Computed values

MgCdZn₄O₆, (100)-oriented film, thickness ≈ 13 Å, indexed as {001} in the underlying tetragonal cell, Cu substituted for the outermost Zn by GGA-PBEsol → mean distance to the nearest neighbour 2.034 Å, height between the outermost atoms 11.29 Å, distance from a replaced site to the nearest atom of the rest of the film 1.957 Å
Ca₂Ti₂S₃O₃ (#42) by DD-r2SCANH → theoretical band gap 1.8 eV
chalcopyrite-type CuPN₂, Fe replacing P, 1 out of 8 by HSE (remark: doubtful: it includes the strain energy of another functional's geometry) → substitution energy 3.3 eV
AgAs₂ (#14), Au replacing Ag, 1 out of 8 by LDA (remark: doubtful: it includes the strain energy of another functional's geometry) → substitution energy 0.0 eV
Mg₂Au₄AgAl (#166), neutral antisite Mg on the Al sublattice, 32-atom host supercell, chemical potentials taken from the elemental phases by vdW-DF2 (remark: doubtful: it includes the strain energy of another functional's geometry) → defect formation energy -0.4 eV
MnIr₈ (#139), neutral Ir vacancy defect (next to 11 Ir and 1 Mn), 27-atom host supercell by GGA-PBEsol → density of states within about 0.4 eV of the Fermi level 0.991 states/eV per atom, spin polarisation near the Fermi level 4.18 %, largest spin moment on one atom 2.560 μB
YSc₆Se₇S (#1), two dopants in close proximity by HISS (remark: doubtful: it includes the strain energy of another functional's geometry) → interaction energy of the pair (negative for attraction) 0.424 eV
(100) Ba₂HfS₂Se₂ surface (#139), 7.4-Å-thick slab by r²SCAN → surface energy 0.6 J/m2